PET-OMat-S (machine-learned potential) run on FeMn [Pm-3m], at 10 GPa finished: volume per atom = 10.6 Å³/atom
PBEsol run on CaCu2O4 [I4_1/a], biaxially strained by -1.5% in the (001) plane finished: volume per atom = 10.7 Å³/atom
PBEsol+U run on ZnNi3O4 [R-3m], biaxially strained by -2% in the (0001) plane finished: maximum site-projected spin moment = 1.698 Bohr magnetons
PBE run on sudburyite (PdSb) [P63/mmc] finished: softest optical mode frequency at q = 0 (negative if unstable) = 79.29 cm⁻¹
SCAN run on InGa3Al2N6 [Cm] (remark: doubtful) finished: directionally averaged hole effective mass (harmonic mean) = 0.687 m0
PBE run on CuO2 (copper dioxide) [Fd-3m], (001) plane strained biaxially by +2%, remaining dimensions unchanged finished: DOS within ~0.4 eV of EF = 0.773 states/eV per atom, near-EF spin polarization = 57.36 %, maximum site-projected spin moment = 0.297 Bohr magnetons, ΔE vs. the undeformed cell = 2.877 meV/atom, mean in-plane stress σ∥ (positive = tensile) = 2.473 GPa
PBE run on Cu2Co3 [P-3m1], constrained to the Cu2Al3 lattice finished: product of resistivity and electron mean free path, averaged over directions = 10.74 10⁻¹⁶ Ω m², resistivity–mean free path product in the basal plane = 10.55 10⁻¹⁶ Ω m², ρ × λ parallel to the c axis = 11.15 10⁻¹⁶ Ω m²
MACE-MPA-0+D3(BJ) (machine-learned potential) run on TiSnS3Se [P3m1] (remark: without LO-TO splitting) finished: ω_max(Γ) = 354 cm⁻¹
r2SCAN run on LaYO3 (lanthanum yttriate) [C2/m], biaxially strained by -2% in the (001) plane finished: length of lattice vector a = 13.30 angstrom, unit cell dimension b = 3.759 angstrom, c-axis lattice parameter = 6.625 angstrom, mass density = 6.273 g/cc, average nearest-neighbor distance = 2.290 angstrom, shortest center-to-vertex distance in the O coordination polyhedron = 2.162 angstrom
MS2 run on NaCaIn3P4 [P-43m] (remark: doubtful: it includes the strain energy of another functional's geometry) finished: formation energy from the elements = -0.36 eV/atom
PBEsol run on PtSi [Pnma], on the lattice of NiSi finished: average nearest-neighbor distance = 2.309 angstrom, ⟨d⟩ from the Pt site to its 10 NNs = 2.473 angstrom
PBEsol run on Pb3SnRu2O9 [P4/mmm], biaxially strained by -1% in the (100) plane finished: theoretical band gap Eg = 0.00 eV
PBEsol0 run on Li2ZrWO6 [R3] finished: theoretical minimum direct energy gap = 5.171 eV
PBE run on SnBi2Te4 [I-4m2], -0.5% strain applied along the [001] axis finished: ⟨ε⊥⟩ = 0.018 %
PBE run on Ga2AlN2Sb [Cm] finished: theoretical band gap Eg = 0.00 eV
PBEsol run on TiMoN2 [P6_3/mmc], biaxially strained by +1% in the (0001) plane finished: length of lattice vector a = 2.862 angstrom, c-axis lattice parameter = 11.04 angstrom, mass density = 7.289 g/cc, average nearest-neighbor distance = 2.144 angstrom, shortest center-to-vertex distance in the Ti coordination polyhedron = 2.135 angstrom, longest Ti bond length in the first coordination shell = 2.135 angstrom